Calculated properties

When the (10-11) facet of HgAs2 [P-3m1] (8.4 Å film) is calculated with HSE06 (remark: doubtful: it includes the strain energy of another functional's geometry), the surface formation energy is 0.2 J m⁻².

We ran PBEsol on a (100) slab of CuRbF3 (about 12 Å thick, with H for the outermost F) and found that its computed band-gap energy is 0.0 eV.

We ran PBEsol+D3(BJ) on the (100) facet of Ga3Sr2 [Fdd2] (15.6 Å film) and found that its density of electronic states g(E) within roughly 0.2 eV on either side of the Fermi level is 0.600 states/eV per atom.

We ran r²SCAN+SOC on a neutral missing magnesium atom (VMg) (next to 5 Se and 1 Te) in Pb2Mg2Se3Te [P1] (32-atom cell, from the pure elements) (remark: doubtful: it includes the strain energy of another functional's geometry) and found that its E_form is 3.2 eV.

We ran PBE0@PBE on the (110) surface of Cs2PtF6 [Fm-3m] (12.7 Å film) and found that its E_vac − E_VBM is 8.5 eV.

We ran r2SCAN on the (100) facet of CuGd2O4 [I4/mmm] (7.7 Å film) and found that its magnetic moment is 2.1 μB per atom.

When the (110) surface of Nb3Ru4Al [P4/mmm] (8.7 Å film) is calculated with HISS (remark: doubtful), the density of electronic states g(E) within roughly 0.2 eV on either side of the Fermi level is 0.358 states/eV per atom.

We ran r²SCANh on a tantalum-for-magnesium substitution (TaMg) in MgGeP2 [I-42d] (10% Ta) and found that its computed maximum bandgap in the neighbourhood of the Fermi energy is 0.611 eV, its computed energy gap between occupied and unoccupied states is 0.000 eV, its cell spin magnetic moment is 1 Bohr magnetons and its highest spin moment of any atom is 0.517 Bohr magnetons. Experimentally, undoped MgGeP2 (sphalerite, F-43m) has a band gap of 2.0 eV.

When the (010) facet of Fe5Si [Cmmm] (5.9 Å film) is calculated with PBEsol, the work function φ is 5.2 eV.

We ran PBEsol on a (110) slab of ZrHfCSi (about 12 Å thick (on the ordered crystal's own axes), with Ti for the outermost Si) and found that its density of electronic states g(E) within roughly 0.2 eV on either side of the Fermi level is 0.596 states/eV per atom, its near-EF spin polarization is -4.78 % and its highest spin moment of any atom is 0.997 Bohr magnetons.

We ran TM on neutral oxygen in an interstitial position (O_i) in CrS2 [R3m] (48-atom cell) and found that its computed maximum bandgap in the neighbourhood of the Fermi energy is 0.439 eV and its computed energy gap between occupied and unoccupied states is 0.439 eV.

When AgAlSiTe2Se2 [C2] is calculated with r²SCAN+D3(BJ) (remark: doubtful: it includes the strain energy of another functional's geometry), the formation energy from the elements is -0.4 eV/atom.

We ran MACE-MPA-0 (machine-learned potential) on Ca2GeS4 [Fddd] and found that its compression modulus is 43 GPa.

When the (11-20) facet of VMgN2 [R-3m] (7.2 Å film) is calculated with SevenNet-0 (machine-learned potential), the surface formation energy is 1.3 J m⁻².

We ran LDA on SnAuScS4 [Imma] and found that its computed band-gap energy is 0.0 eV.

When Al16Rh7Ti6 [Fm-3m] is calculated with HISS, the density of electronic states g(E) within roughly 0.4 eV on either side of the Fermi level is 0.376 states/eV per atom.